LaPtSb (F-43m), type: ZrBeSi | the RPA on a second structure type (on r2SCAN's orbitals) | relative energy of the ZrBeSi-type form by the RPA -35 meV per atom
AuScSi (F-43m, #216), type: ZrBeSi | the RPA on a second structure type (on r2SCAN's orbitals) | relative energy of the ZrBeSi-type form by the RPA 0.0 meV per atom | absolute RPA energy difference from the ZrBeSi-type form 0.0 meV per atom